DFT results

Formula, Space group, Method, Result, experimental value
LaP3O9, P21/c, r2SCAN, density 3.43 g/cm³; energy above competing phases 7 meV/atom; cohesive energy 5.77 eV/atom, LaP3O9 (amorphous): density 3.26 g/cm³ (melt-quenched glass)
Na2NbWO5N, "Pc, No. 7", r2SCAN, density 5.87 g/cm³; energy above competing phases 25 meV/atom; cohesive energy 5.78 eV/atom, -
CuFe2GaTe4, I-42m, r²SCAN+rVV10, density 5.77 g/cm³; energy above competing phases 82 meV/atom; cohesive energy 3.51 eV/atom, -
Cs2BrClF2, "Cmmm, No. 65", r2SCAN, density 3.88 g/cm³; energy above competing phases 23 meV/atom; cohesive energy 2.94 eV/atom, -
K3NbS4, "I-43m, No. 217", r²SCAN+D3, density 2.50 g/cm³; energy above competing phases 32 meV/atom, -
LiCa2Si2, P4/mbm, r2SCAN, density 2.01 g/cm³; energy above competing phases 88 meV/atom; cohesive energy 3.45 eV/atom; states at Fermi level 0.29 per eV per atom, -
Ni3HgN, Pm-3m, r2SCAN, density 11.51 g/cm³; energy above competing phases -18 meV/atom; cohesive energy 3.87 eV/atom; states at Fermi level 0.49 per eV per atom, -
RbSr(CO3)F, "P-6m2, No. 187", r2SCAN, density 3.60 g/cm³; energy above competing phases -9 meV/atom; cohesive energy 5.40 eV/atom, -
Mn2FeNi2, "I4/mmm, No. 139", r2SCAN, density 7.67 g/cm³; energy above competing phases 108 meV/atom; cohesive energy 4.21 eV/atom; states at Fermi level 0.61 per eV per atom, -
LiVWO6, R3, r²SCAN+rVV10, density 5.82 g/cm³; cohesive energy 5.99 eV/atom, -
TlBiHg2Te4, "P-3m1, No. 164", r²SCAN+rVV10, density 7.84 g/cm³; energy above competing phases 45 meV/atom; cohesive energy 2.26 eV/atom, -
TlMgVO4, "Pnma, No. 62", r²SCAN+rVV10, density 5.92 g/cm³; energy above competing phases 121 meV/atom; cohesive energy 5.24 eV/atom, -
Mg3Cu2Sn3, "Amm2, No. 38", r2SCAN, density 5.58 g/cm³; cohesive energy 2.95 eV/atom; states at Fermi level 0.337 per eV per atom, -
KF·2H2O, Pmc21, r²SCAN+rVV10, density 1.75 g/cm³; energy above competing phases -5 meV/atom; cohesive energy 3.66 eV/atom, density 1.671 g/cm³ (orthorhombic)
AgAlGeSe4, I-4, r²SCAN+rVV10, density 4.88 g/cm³; energy above competing phases 11 meV/atom; cohesive energy 3.64 eV/atom, -
CeCo2Be2B4, Immm, PBE, density 6.09 g/cm³; energy above competing phases 164 meV/atom; cohesive energy 5.53 eV/atom; states at Fermi level 0.79 per eV per atom, -
Tl3VO4, Imm2, r²SCAN+rVV10, density 8.01 g/cm³; energy above competing phases -32 meV/atom; cohesive energy 4.61 eV/atom, -
KCuP3, "Fmmm, No. 69", r²SCAN+rVV10, density 2.54 g/cm³; energy above competing phases 164 meV/atom; cohesive energy 3.35 eV/atom, -
Cs2Au, "Cmcm, No. 63", r2SCAN, density 3.67 g/cm³; energy above competing phases 32 meV/atom; cohesive energy 1.82 eV/atom; states at Fermi level 0.87 per eV per atom, -
NaBP2O7, "Aem2, No. 39", r²SCAN+rVV10, density 2.19 g/cm³; energy above competing phases 49 meV/atom; cohesive energy 5.57 eV/atom, -
CaPbTi2O6, "Pmm2, No. 25", r2SCAN, density 5.62 g/cm³; energy above competing phases 19 meV/atom; cohesive energy 6.11 eV/atom, -
AsP, "Pnma, No. 62", vdW-DF-cx, density 4.35 g/cm³; energy above competing phases 56 meV/atom; states at Fermi level 0.04 per eV per atom, -
rhombohedral PSN, "R3m, No. 160", r²SCAN+rVV10, density 7.91 g/cm³; energy above competing phases 4 meV/atom; cohesive energy 6.00 eV/atom, -
Bi2Pt3Se6, "P3m1, No. 156", r2SCAN, density 8.78 g/cm³; energy above competing phases 61 meV/atom; cohesive energy 3.71 eV/atom, -
HoPd5Ge, "P4/mmm, No. 123", r2SCAN, density 10.97 g/cm³; states at Fermi level 0.148 per eV per atom, -
SrGeSe2, P21/c, r²SCAN+rVV10, density 4.81 g/cm³; energy above competing phases 48 meV/atom; cohesive energy 4.14 eV/atom, -
Sc2Co, "I4/mcm, No. 140", r2SCAN, density 4.40 g/cm³; energy above competing phases 63 meV/atom; states at Fermi level 0.97 per eV per atom, -
Sc2H2S, "P-3m1, No. 164", r2SCAN, density 3.31 g/cm³; energy above competing phases -28 meV/atom; cohesive energy 4.46 eV/atom; states at Fermi level 0.17 per eV per atom, -
Pd2CuIn, I4/mmm, PBEsol, density 10.87 g/cm³; states at Fermi level 0.25 per eV per atom, -
FeCoGaSi, "F-43m, No. 216", r2SCAN, density 8.02 g/cm³; energy above competing phases 138 meV/atom; cohesive energy 4.39 eV/atom; states at Fermi level 0.21 per eV per atom, -
Li9B18P, "Amm2, No. 38", r2SCAN, density 1.90 g/cm³; energy above competing phases 49 meV/atom; cohesive energy 4.91 eV/atom, -
Hg3TeF6, "P1, No. 1", rev-vdW-DF2, density 6.94 g/cm³, -